Simulation summary

Bi$_5$La$_3$O$_{12}$ in P2$_1$, No. 4 was studied in r²SCAN+U, where its cell volume per atom equals 18 Å^3/atom.

Within DFT-r2SCAN, Ti$_3$HfN$_4$ in P6$_3$/mmc, No. 194 is found to have a density of 7.84 g cm⁻³, an energy above the convex hull of competing phases of 34 meV per atom, a cohesive energy (E$_{coh}$) of 6.85 eV per atom and a density of states at the Fermi level of 0.36 per eV per atom.

Within DFT-HSE06, Cs2LiGe3As in P213 is found to have a formation energy from the elements of -0.3 eV per atom.

LiSr2BiSe in P21/m was studied in DFT-r2SCAN, where its G-modulus equals 24 GPa and its elastic modulus equals 59 GPa.

Within DFT-r2SCAN, the (100) surface plane of Rb$_{11}$HgC$_{12}$O$_{12}$SN$_{11}$ in P1, No. 1 is found to have a surface energy per unit area of 0.2 J m-2.

La$_5$O$_2$NS$_4$ in C2/m, No. 12 was studied in DFT-r2SCAN, where its formation energy from the elements equals -2.8 eV per atom.

TcIn$_{23}$Sc$_7$MgS$_{48}$ in R3, No. 146 was studied in r²SCANh, where its cell volume per atom equals 22 Å^3/atom.

Within DD-RSH-CAM, as a correction to r²SCAN+rVV10, the (001) surface plane of W$_2$RbO$_4$F$_5$ in P2/c, No. 13 is found to have a DD-RSH-CAM ionization potential of 11.95 eV and a depth of the DD-RSH-CAM conduction band minimum below the vacuum level of 5.20 eV.